Simulation summary

1. Ag$_2$GeHgS$_2$Se$_2$ [C2]: a search for surface states (r2SCAN) (remark: may differ on a face or cut of like energy; a narrow gap among heavy atoms, without spin-orbit coupling) computed band gap narrowing due to unoccupied surface states 0.00 eV, computed extent of occupied surface states into the band gap 0.00 eV, computed total extent of surface states into the band gap 0.00 eV
2. InCu2BSe4 [I-4]: a search for surface states (r2SCAN) computed band gap narrowing due to unoccupied surface states 0.00 eV, computed extent of occupied surface states into the band gap 0.00 eV, computed total extent of surface states into the band gap 0.00 eV
3. Cu$_2$MgS$_4$Si [Pmn2$_1$]: a search for surface states (r2SCAN+rVV10) computed band gap narrowing due to unoccupied surface states 0.00 eV, computed extent of occupied surface states into the band gap 0.00 eV, computed total extent of surface states into the band gap 0.00 eV
4. LaO$_9$V$_3$ [P2$_1$/m]: a search for surface states (r2SCAN) (remark: may differ on a face or cut of like energy) computed band gap narrowing due to unoccupied surface states 0.00 eV, computed extent of occupied surface states into the band gap 0.20 eV, computed total extent of surface states into the band gap 0.20 eV